Calculations on substitutional F on the O site neighboring substitutional Mg on the Zr site (F_O–Mg_Zr) in m-ZrO2 (charge 0, spin 1/2, on the O site with 3 Zr at a mean 2.09 Å, about C1 symmetry, nucleus: Zr with 7 O at 2.05 to 2.25 Å, 2.25 Å from the atom with the most spin) with HSE06 (remark: this charge is never the stable one; the isotropic part lacks core polarization) yield a ⁹¹Zr dipolar hyperfine term T (A∥ = a_iso + 2T) of 0.46 MHz. With PBEsol on HSE06 geometries, we obtain for substitutional Zr on the Al site neighboring a H interstitial defect (Zr_Al–H_i) in alpha-Al2O3 (charge +1, spin 1/2, about C1 symmetry, nucleus: Zr with 1 H at 1.93 Å and 6 O at 1.99 to 2.14 Å, part of the defect, 1.93 Å from the atom with the most spin) (remark: this charge is never the stable one; the isotropic part lacks core polarization) a ⁹¹Zr dipolar hyperfine term T (A∥ = a_iso + 2T) of -20.8 MHz. With r2SCAN on HSE06 geometries, we obtain for substitutional N on the O site neighboring substitutional Y on the Zr site (N_O–Y_Zr) in ZrHfO4 (Pc) (polar orthorhombic phase, Hf and Zr in alternate (001) planes, charge +3, spin 1/2, on the O site with 1 Hf and 2 Zr at a mean 2.11 Å, about C1 symmetry, nucleus: Zr with 7 O at 2.07 to 2.36 Å, 3.2 Å from the atom with the most spin) (remark: the isotropic part lacks core polarization; in a test radical the isotropic part was over 25% off the all-electron value) a ⁹¹Zr dipolar hyperfine term T (A∥ = a_iso + 2T) of -3.05 MHz. Calculations on substitutional N on the O site neighboring substitutional N on the O site (N_O–N_O) in ZrSiO4 (I4_1/amd) (charge +1, spin 1/2, about C1 symmetry, nucleus: Zr with 7 O at 2.10 to 2.29 Å and 1 N at 2.43 Å, 3.3 Å from the atom with the most spin) with PBEsol on HSE06 geometries (remark: a lower, rearranged state exists; the isotropic part lacks core polarization) yield a ⁹¹Zr dipolar hyperfine term T (A∥ = a_iso + 2T) of -6.24 MHz. Calculations on substitutional F on the O site neighboring substitutional Zr on the Y site (F_O–Zr_Y) in cubic Y2O3 (Ia-3) (charge +1, spin 1/2, on the Y site with 6 O at a mean 2.28 Å, about C1 symmetry, nucleus: Zr with 5 O at 2.06 to 2.25 Å, part of the defect and with the most spin) with r2SCAN on HSE06 geometries (remark: hardly checked against measurements for such a metal; the orbital term is left out, and may be large; the isotropic part lacks core polarization; in a test radical the isotropic part was over 25% off the all-electron value) yield a ⁹¹Zr dipolar hyperfine term T (A∥ = a_iso + 2T) of -6.75 MHz.